Task: estimate the r²SCAN result for a MnRhNiAl(110) slab (F4̄3m) (d_slab = 6.2 Å).
Answer: average DOS within approximately ±0.2 eV of the Fermi level 0.535 states/eV per atom, spin polarization near E_F -20.60 % and largest atomic spin magnetic moment 4.045 μ_B

Task: estimate the r²SCAN result for Ba₄RhP (P1̄).
Answer: average DOS within approximately ±0.4 eV of the Fermi level 0.622 states/eV per atom

Task: estimate the r2SCAN+D3(BJ) result for a 2D slab of TeAsI (P2₁/m) (4-layer-thick film).
Answer: CBM depth below vacuum 4.46 eV

Task: estimate the rVV10+SOC result for the Ga(Si) defect in U₄Re₇Si₆ (Im3̄m) (on 1 of 12 sublattice sites).
Answer: average DOS within approximately ±0.4 eV of the Fermi level 0.922 states/eV per atom